| formula | symmetry | case | theory | remark | ionization potential (IP) [eV] |
|---|---|---|---|---|---|
| Cu$_{2}$SSe$_{2}$Si(100) surface | Cmc2$_{1}$, No. 36 | 11.4 Å film | MS-PBEl | - | 4.89 |
| Cu$_{2}$MgSe$_{2}$ | - | (11$\bar{2}$0) thin film, about 8 Å thick (on the ordered crystal's own axes), with S for the outermost Se | mBEEF | - | 5.12 |
| AgAuK$_{2}$Te$_{2}$(11$\bar{2}$0) surface | P$\bar{6}$m2, No. 187 | 9.4 Å film | r²SCAN+D4+SOC | - | 4.64 |
| NaAlH4 | I41/a | (101) surface, 13.5 Å film | WC | - | 5.44 |
| HfPt4S2Se8 | - | sheet | TASK | doubtful | 5.63 |
| silicon (Si) | P2$_{1}$/m, No. 11 | (001) face, 15.7 Å film, hydrogen-capped | r²SCAN | - | 4.37 |
| BaBeHP(11$\bar{2}$0) surface | P3m1, No. 156 | 9.9 Å film | r²SCAN | - | 3.69 |
| Al$_{2}$O$_{5}$V(001) surface | Cmcm, No. 63 | 4.8 Å film | r²SCAN+D3(BJ)-ATM | - | 4.09 |
| GdOCl | P4/nmm | (100) surface, 7.8 Å film | HSE | - | 6.84 |
| TiMo2S6 | Cm | sheet, 1 layer | r²SCAN+rVV10 | - | 6.37 |
| AsCuO$_{2}$ | - | neutral point defect $\mathrm{V_{O}}$ in a sheet, 32-atom cell | DFT-LDA | doubtful | 4.79 |
| RbLiRuF6 | P312 | (11-20) surface, 10.6 Å film | r²SCAN+rVV10 | - | 6.15 |
| AsPtSb(001) surface | P2$_{1}$3, No. 198 | 12.4 Å film | GGA-PBEsol | - | 4.82 |
| BaSiF6 | R-3m | (11-20) surface, 7.2 Å film | r²SCAN | - | 9.21 |
| Se$_{4}$Sn$_{3}$(110) surface | C2/m, No. 12 | 3.8 Å film | DFT-LDA | - | 5.08 |
| AsO$_{5}$Ta(100) surface | P4/n, No. 85 | 10.0 Å film | OFR2 | - | 7.44 |
| BiO$_{4}$Y(010) surface | C2/c, No. 15 | 5.5 Å film | HSE | - | 8.01 |
| AuRbS$_{2}$Se(100) surface | C2/c, No. 15 | 9.1 Å film | MVS | doubtful: the cells may differ in a second way, such as a distortion that only some of them made, so their differences needn't come from the stated change | 5.01 |
| RbS$_{4}$TlY$_{2}$(11$\bar{2}$0) surface | P$\bar{6}$m2, No. 187 | 10.0 Å film | GAM | - | 4.22 |
| tin (Sn) | P6$_{3}$/mmc, No. 194 | (0001) face, 7.6 Å film, hydrogen-capped | PBEsol+D3 | - | 4.52 |
| ScBi2SbTe6 | Pm | sheet, 2 layers | r²SCAN+rVV10 | doubtful | 5.50 |
| MgGeO3 | - | (110) film, about 8 Å thick | GGA-PBEsol | - | 6.24 |
| ZnWO4 | P21/c | (001) surface, 10.3 Å film | GGA-PBEsol | - | 7.26 |
| SrAuP | P63/mmc | (11-20) surface, 8.6 Å film | DFT-LDA | - | 3.84 |